## hexagonal TiCsAt$_{3}$ (P6$_{3}$/mmc)
r2SCAN+rVV10 results
DOS effective mass m$_{d}$* of the conduction band: 3.2 m_0
effective density of states for electrons at T = 300 K: 1.4e+20 cm^-3
energy separation to the next conduction band of the same spin: 0.00 eV
valence-band hole effective mass: 2.9 m_0
effective hole mass for density of states calculations: 3.9 m_0
effective DOS N$_{v}$ (T = 300 K): 1.9e+20 cm^-3

## K2HgCl4·H2O (Pbam)
DFT-r2SCAN results
DOS effective mass m$_{d}$* of the conduction band: 0.67 m_0
effective density of states for electrons at T = 300 K: 1.4e+19 cm^-3
CB1–CB2 separation: 0.42 eV
valence-band hole effective mass: 5.4 m_0
effective hole mass for density of states calculations: 6.7 m_0
effective DOS N$_{v}$ (T = 300 K): 4.3e+20 cm^-3

## cubic IrAmNaH$_{6}$ (F$\bar{4}$3m)
DFT-r2SCAN results
DOS effective mass m$_{d}$* of the conduction band: 0.68 m_0
effective density of states for electrons at T = 300 K: 1.4e+19 cm^-3
energy separation to the next conduction band of the same spin: 2.19 eV
opposite-spin CB edge relative to the overall CB minimum: 0.20 eV
valence-band hole effective mass: 32 m_0
effective hole mass for density of states calculations: 28 m_0

## tetragonal Ba$_{2}$InNbO$_{6}$ (barium indium niobate) (P4/mmm)
DFT-r2SCAN results
DOS effective mass m$_{d}$* of the conduction band: 1.4 m_0
effective density of states for electrons at T = 300 K: 4.2e+19 cm^-3
CB1–CB2 separation: 1.78 eV
valence-band hole effective mass: 0.66 m_0
effective hole mass for density of states calculations: 1.7 m_0
effective DOS N$_{v}$ (T = 300 K): 5.6e+19 cm^-3

## monoclinic Sn$_{2}$SrF$_{6}$ (C2/c)
DFT-r2SCAN results
DOS effective mass m$_{d}$* of the conduction band: 1.9 m_0
effective density of states for electrons at T = 300 K: 6.5e+19 cm^-3
CB1–CB2 separation: 0.37 eV
valence-band hole effective mass: 2.6 m_0
effective hole mass for density of states calculations: 4.5 m_0
effective DOS N$_{v}$ (T = 300 K): 2.4e+20 cm^-3

## trigonal Tl$_{2}$RbCsTe$_{2}$ (P$\bar{3}$m1)
r2SCAN+rVV10 results
DOS effective mass m$_{d}$* of the conduction band: 1.5 m_0
effective density of states for electrons at T = 300 K: 4.7e+19 cm^-3
CB1–CB2 separation: 0.53 eV
valence-band hole effective mass: 0.70 m_0
effective hole mass for density of states calculations: 1.7 m_0
effective DOS N$_{v}$ (T = 300 K): 5.3e+19 cm^-3

## PSF3 (P21/c)
r2SCAN+rVV10 results
DOS effective mass m$_{d}$* of the conduction band: 0.58 m_0
effective density of states for electrons at T = 300 K: 1.1e+19 cm^-3
CB1–CB2 separation: 0.63 eV
valence-band hole effective mass: 7.6 m_0
effective hole mass for density of states calculations: 13 m_0
effective DOS N$_{v}$ (T = 300 K): 1.2e+21 cm^-3

## trigonal TiNiAsO$_{6}$ (P$\bar{3}$1c)
r2SCAN+U results
DOS effective mass m$_{d}$* of the conduction band: 9.1 m_0
effective density of states for electrons at T = 300 K: 6.9e+20 cm^-3
energy separation to the next conduction band of the same spin: 0.00 eV
valence-band hole effective mass: 1.1 m_0
effective hole mass for density of states calculations: 1.9 m_0
effective DOS N$_{v}$ (T = 300 K): 6.5e+19 cm^-3

## tetragonal CuLiI$_{2}$ (I$\bar{4}$2d)
r2SCAN+rVV10 results
DOS effective mass m$_{d}$* of the conduction band: 0.28 m_0
effective density of states for electrons at T = 300 K: 3.7e+18 cm^-3
CB1–CB2 separation: 0.41 eV
valence-band hole effective mass: 1.6 m_0
effective hole mass for density of states calculations: 2.3 m_0
effective DOS N$_{v}$ (T = 300 K): 9e+19 cm^-3

## monoclinic Cs$_{4}$B$_{2}$O$_{5}$ (Cm)
DFT-r2SCAN results
DOS effective mass m$_{d}$* of the conduction band: 0.55 m_0
effective density of states for electrons at T = 300 K: 1e+19 cm^-3
CB1–CB2 separation: 1.31 eV
valence-band hole effective mass: 16 m_0
effective hole mass for density of states calculations: 16 m_0
effective DOS N$_{v}$ (T = 300 K): 1.7e+21 cm^-3

## cubic AmKO$_{3}$ (Pm$\bar{3}$m)
DFT-r2SCAN results
DOS effective mass m$_{d}$* of the conduction band: 8.6 m_0
effective density of states for electrons at T = 300 K: 6.4e+20 cm^-3
energy separation to the next conduction band of the same spin: 0.00 eV
valence-band hole effective mass: 2.0 m_0
effective hole mass for density of states calculations: 4.8 m_0
effective DOS N$_{v}$ (T = 300 K): 2.6e+20 cm^-3

## orthorhombic Cs$_{2}$CrCl$_{4}$ (cesium tetrachlorochromate(II)) (Cmce)
r2SCAN+U+rVV10 results
DOS effective mass m$_{d}$* of the conduction band: 5.4 m_0
effective density of states for electrons at T = 300 K: 3.2e+20 cm^-3
energy separation to the next conduction band of the same spin: 0.00 eV
opposite-spin CB edge relative to the overall CB minimum: 1.82 eV
valence-band hole effective mass: 2.0 m_0
effective hole mass for density of states calculations: 6.1 m_0